{"formula": "ScB12 on Si(001)", "xc": "r2SCAN", "areal energy density of the interface [J/m²]": 1.73}
{"formula": "Rh2Si/silicon(111) Schottky junction, with interfacial Au", "xc": "r2SCAN", "areal energy density of the interface [J/m²]": 0.20}
{"formula": "YAu/Cd2SeTe(001) Schottky junction", "xc": "r2SCAN", "areal energy density of the interface [J/m²]": -0.91}
{"formula": "gold/O-terminated diamond(110) Schottky junction", "xc": "r2SCAN", "areal energy density of the interface [J/m²]": 2.79}
{"formula": "Ag3In/gallium nitride (0001) Schottky junction", "xc": "r2SCAN", "areal energy density of the interface [J/m²]": 1.20}
{"formula": "Mo2N on α-Ga2O3(0001)", "xc": "r2SCAN", "areal energy density of the interface [J/m²]": 1.92}
{"formula": "RhPb2/4H-SiC(000-1) Schottky junction", "xc": "r2SCAN", "areal energy density of the interface [J/m²]": 1.08}
{"formula": "MgAu on c-BN(110)", "xc": "r2SCAN", "areal energy density of the interface [J/m²]": 3.41}